{"compound": "amorphous In-Zn oxide (In:Zn = 2:1)", "system": "O atom (bonded to 4 In; 2.85 Å from the defect) at an O vacancy (charge 0; the missing O was bonded to 3 In and 1 Zn; nearest metals Zn at 1.8 Å, In at 1.8 Å, In at 2.5 Å, In at 2.7 Å and Zn at 3.8 Å)", "method": "r²SCAN", "remark": "such values missed their lab check; a learned potential made the glass", "quadrupole coupling C_Q of ¹⁷O [MHz]": 2.40, "field-gradient asymmetry η": 0.88}
{"compound": "SiH₂CH₃_ad on the Si-terminated (112) facet of tetragonal WSi₂ in the presence of 14.5 preadsorbed silicon atoms per nm²", "system": "1.24 nm² surface supercell", "method": "rev-vdW-DF2", "remark": "the search may have missed a lower arrangement of the layer", "shortest bond from adsorbate Si to surface Si [Å]": 2.36, "C-H bond length within the adsorbate [Å]": 1.10, "C-Si bond length within the adsorbate [Å]": 1.88, "Si-H bond length within the adsorbate [Å]": 1.50}
{"compound": "SiH₃SiHSiH₃ adsorbed on Si-terminated CoSi₂(111) precovered with 9.0 Cl per nm²", "system": "1.12 nm² surface supercell", "method": "optB88-vdW//rev-vdW-DF2", "remark": "the same calculation in rev-vdW-DF2 missed its lab check on clean surfaces; the layer rearranges into a higher form than its reference, and a lower one may exist; a bond is so stretched that an adsorbate may be little more than its pieces; an adsorbed state may be short-lived; may include a further rebuilding of the surface; the clean surface was searched harder than the layer", "change in adsorption energy from the clean surface (positive if weaker) [eV]": 2.36}
{"compound": "pristine TiN (100) facet", "system": "C atom (bonded to 3 H and O; one of 3 alike) of intact adsorbed Si(nPr)(OMe)3, surface coverage 0.56 nm⁻²", "method": "r²SCAN+rVV10", "shortest bond length C-H [Å]": 1.09, "longest bond length C-H [Å]": 1.10, "bond length C-O [Å]": 1.41, "height above the adsorbate-free surface's top heavy atom [Å]": 3.0}